amorphous HfO2 with 6.7 OH per 100 Å² of surface, reaction [C6H6N]* + GaCl3 → Cl* + [C6H6N]GaCl2 at a full inhibitor layer of aniline (bound by aniline + OH* → C6H6N* + H2O; 4.2 per nm²), less one molecule per cell,, surface cell area 1.19 nm², p = 10 Pa
functional: transition-state theory on ωB97M-V//r2SCAN+rVV10
remark: not checked against measurements; from a constrained structure, not a true saddle; one patch of a glass that a learned potential made; with estimated vibrations
log10 of the rate constant from the adsorbed state in s⁻¹ at 250 °C: 8.5

amorphous SiO2 with 4.1 OH per 100 Å² of surface, reaction O-[C3H9Si]* + NiCp2 → O-Ni(C5H5)* + [C3H9Si]C5H5 (NiCp2 = bis(cyclopentadienyl)nickel) at a full inhibitor layer of (dimethylamino)trimethylsilane (bound by SiMe3(NMe2) + H* → SiC3H9* + C2H7N; 2.8 per nm²), surface cell area 1.45 nm², p = 10 Pa
functional: transition-state theory on rev-vdW-DF2//r2SCAN+rVV10
remark: not checked against measurements; one patch of a glass that a learned potential made; the slab has a lower form; with estimated vibrations
log10 of the rate constant from the adsorbed state in s⁻¹ at 250 °C: -19.4

bare Ru(0001), reaction [C2H3O2]* + TiCl4 → Cl* + [C2H3O2]TiCl3* at a full inhibitor layer of acetic acid (bound by AcOH → C2H3O2* + ½ H2; 7.6 per nm²), less one molecule per cell,, 1.57 nm² cell, gas at 10 Pa
functional: transition-state theory on rev-vdW-DF2//r2SCAN+rVV10
remark: not checked against measurements; from a constrained structure, not a true saddle; with estimated vibrations
log10 of the rate constant from the adsorbed state in s⁻¹ at 250 °C: 7.0
log10 of the rate constant of the reverse reaction in s⁻¹ at 250 °C: 0.0
log10 of the site-normalised forward rate (s⁻¹) at 250 °C, reverse step neglected: -0.4

bare Cu(110) surface, reaction [C4H9S]* + MoO2Cl2 → Cl* + [C4H9S]MoO2Cl at a full inhibitor layer of butanethiol (bound by BuSH → C4H9S* + ½ H2; 5.6 per nm²), surface cell area 1.08 nm², p = 10 Pa
functional: transition-state theory on rev-vdW-DF2//r2SCAN+rVV10
remark: not checked against measurements; a lower path may exist; from a constrained structure, not a true saddle; the top may be a constrained point on the way into the layer; with estimated vibrations
log10 of the rate constant from the adsorbed state in s⁻¹ at 400 °C: -7.3

bare W(110) surface, reaction SiMe2(tBu)(NMe2) → SiMe2(tBu)* + NMe2* (SiMe2(tBu)(NMe2) = (tert-butyl)(dimethylamino)dimethylsilane), surface cell area 1.13 nm², p = 10 Pa
functional: transition-state theory on optB88-vdW//r2SCAN+rVV10
remark: r2SCAN+rVV10 missed its lab check on sticking probabilities; with estimated vibrations
log10 of the rate constant from the adsorbed state in s⁻¹ at 250 °C: 2.7